Within DFT (r2SCAN), the barium bismuth gallium oxide Ba$_{2}$BiGaO$_{6}$ (Fm-3m) is found to have a mean atomic volume of 14 Å3/atom.

Within r²SCAN+rVV10, SnPBr (P3m1) is found to have a calculated density of 4.26 g cm⁻³, an energy relative to competing phases of 160 meV per atom and a cohesion energy of 3.12 eV per atom.

the Sr-Pd-Pt compound Sr$_{2}$Pd$_{3}$Pt (R-3m) was studied in DFT (r2SCAN), where its mean atomic volume equals 20 Å3/atom.

RbK3Nb3SbO12 (Cm) was studied in DFT (r2SCAN), where its mean atomic volume equals 13 Å3/atom.

the thallium barium vanadium oxide Tl$_{4}$BaV$_{2}$O$_{8}$ (Cm) was studied in r²SCAN+rVV10, where its calculated density equals 6.81 g cm⁻³ and its cohesion energy equals 5.03 eV per atom.

HfAu2 (I4/mmm) was studied in DFT (r2SCAN), where its spectral width of the hyperbolic region equals 0.00 eV, its C* value in CIELAB colour space equals 6, its lightness L* equals 74, its a* equals -3, its b* component in CIE L*a*b* color space equals -5 and its minimum plasma energy over polarizations equals 2.83 eV.

Within hybrid DFT (HSE06), Be$_{5}$Sb$_{2}$Br$_{4}$ (P31m) is found to have a calculated direct band gap of 2.99 eV.

Within DFT (r2SCAN), the protactinium boride PaB$_{6}$ (Pm-3m) is found to have a mean atomic volume of 10 Å3/atom.

Al$_{2}$Rb$_{2}$Sb$_{2}$O$_{7}$ (P-3m1) was studied in DFT (r2SCAN), where its calculated density equals 4.10 g cm⁻³, its energy relative to competing phases equals -51 meV per atom and its cohesion energy equals 4.92 eV per atom.

Within DFT (r2SCAN), HoCu3Br6 (R3) is found to have a calculated density of 4.89 g cm⁻³ and an energy relative to competing phases of 48 meV per atom.

the hafnium sulfide HfS$_{3}$ (P2$_{1}$/m) was studied in r²SCAN+rVV10, where its m*$_{DOS}$,e equals 1.36 m0, its m*$_{e}$ along the lightest axis equals 0.28 m0, its m*$_{e}$ along the heaviest axis equals 14.23 m0, its vertical energy gap from the conduction band edge to the next band up equals 0.79 eV, its m*$_{DOS}$,h equals 2.13 m0 and its minimum eigenvalue of the hole effective-mass tensor equals 0.41 m0.

Heusler SnTiRu$_{2}$ (Fm-3m) was studied in DFT (r2SCAN), where its magnetization M equals 0.0 Bohr magnetons per atom.

Within r²SCAN+rVV10, ScInS2 (R-3m) is found to have a calculated density of 4.17 g cm⁻³, an energy relative to competing phases of 46 meV per atom and a cohesion energy of 4.77 eV per atom.

Within hybrid DFT (HSE06), the lithium niobium chloride LiNbCl$_{6}$ (R-3) is found to have a calculated direct band gap of 3.28 eV.

NaMgBO3 (C2/c) was studied in DFT (PBEsol), where its calculated density equals 2.94 g cm⁻³.

CsCl-type TlLa was studied in isotropic Eliashberg theory in PBEsol, where its isotropic Eliashberg T$_{c}$ equals 0.4 K.

Within r²SCAN+rVV10, KSbO$_{2}$ (Pbcm) is found to have a calculated density of 4.04 g cm⁻³, an energy relative to competing phases of 24 meV per atom and a cohesion energy of 4.03 eV per atom.

the Ca-Y-Al compound Ca$_{3}$Y$_{5}$Al$_{4}$ (P4/mmm) was studied in DFT (r2SCAN), where its calculated density equals 3.24 g cm⁻³, its energy relative to competing phases equals 55 meV per atom, its cohesion energy equals 3.71 eV per atom and its N(E$_{F}$) equals 0.62 per eV per atom.

Within isotropic Eliashberg theory in PBEsol, B2 CdSc is found to have an isotropic Eliashberg T$_{c}$ of 0.0 K.

Within DFT (r2SCAN), stannite-type GaZn$_{2}$CuS$_{4}$ is found to have an ε$_{∞}$ (r2SCAN) of 6.29.

Within r²SCAN, of the electrons alone, at long wavelengths, SbSeI (Pnma) is found to have a birefringence δ of 0.918 and a refraction index of 3.128.

Within DFT (r2SCAN), Li3Rh (Fm-3m) is found to have a ΔH$_{f}$ of 0.0 eV per atom.

Within DFT (r2SCAN), LiMnAs (P4/nmm) is found to have a hole effective mass in the heaviest direction of 8.29 m0, an energy separation to the next band at the valence band maximum of 0.00 eV, a closest approach in energy of the next band to the lowest conduction band in the vicinity of the CBM of 0.00 eV and a closest approach in energy of the top valence band to the next lower band around the VBM of 0.00 eV.

Tl$_{2}$GeAs$_{2}$S$_{6}$ (P-3) was studied in rev-vdW-DF2, where its calculated E$_{gap}$ equals 0.6 eV.

Within DFT (r2SCAN), TlCuO (I-4m2) is found to have a ΔH$_{f}$ of -0.6 eV per atom.

CdPbGeS$_{4}$ (I-4) was studied in r²SCAN+rVV10, where its calculated density equals 5.20 g cm⁻³, its energy relative to competing phases equals 34 meV per atom and its cohesion energy equals 3.55 eV per atom.

the sodium dysprosium titanium oxide NaDyTi$_{2}$O$_{6}$ (R3) was studied in DFT (r2SCAN) (remark: 4f moments left out), where its magnetization M equals 0.0 Bohr magnetons per atom.

Within r²SCAN+rVV10, the Nd-Pt-Be compound NdPt$_{3}$Be$_{2}$ (P6/mmm) is found to have a mean atomic volume of 15 Å3/atom.

Within hybrid DFT (HSE06), In$_{2}$GeI$_{4}$ (Pbam) is found to have a calculated E$_{gap}$ of 2.1 eV.

Within r²SCAN+rVV10, the cesium silver hydride CsAgH$_{2}$ (I4/mcm) is found to have a mean atomic volume of 22 Å3/atom.

Within DFT (PBEsol), Zn$_{2}$Na$_{2}$AsP (P-6m2) is found to have a highest zone-centre vibrational wavenumber excluding the longitudinal-optical (LO) shift of 311 cm-1.

Within r²SCAN+D4, NbOBr3 (Imm2) is found to have a calculated Kane energy at the minimum direct band gap of 0.32 eV.